Compound, Space group, Functional, Remark, Formation energy [eV per atom]
ordered Sc0.2In0.8N, #8, HSE06, -, -0.28
Ir3CuZn4, #139, rev-vdW-DF2, doubtful: it includes the strain energy of another functional's geometry, -0.10
Ge2Mg2S3Te, Cm, r2SCAN, -, -0.76
GaAl3Sb2As2, Amm2, HSE06, -, -0.39
LaIrAl, #62, r2SCAN+SOC, doubtful: it includes the strain energy of another functional's geometry, -0.88
TlCuBiCl6, #5, r2SCAN+rVV10, doubtful: it includes the strain energy of another functional's geometry, -1.04
ZrTiAs, #139, HSE06, doubtful: it includes the strain energy of another functional's geometry, -1.14
ordered Al0.625In0.375Se, #8, PET-OMat-S (machine-learned potential), doubtful: it includes the strain energy of another functional's geometry, -0.63
Co2B, I4/mcm, MS-PBEl, doubtful: it includes the strain energy of another functional's geometry, -0.24
Hf3Zr3FeSe2, P31m, PET-OMat-S (machine-learned potential), -, -0.59
Sr6Rh2Ag, #162, HSE06, doubtful: it includes the strain energy of another functional's geometry, -0.21
Ta5Rh, #65, r2SCAN, -, -0.21
Mo4Ru5Rh3Co4, #42, r2SCAN, doubtful: it includes the strain energy of another functional's geometry, 0.02
Ba2CaB2Se2S4, #2, r2SCAN, -, -1.54
BaSrAu4, Immm, PBEsol, -, -0.67
TaPtSe3Te, #8, PET-OMat-S (machine-learned potential), doubtful: it includes the strain energy of another functional's geometry, -0.47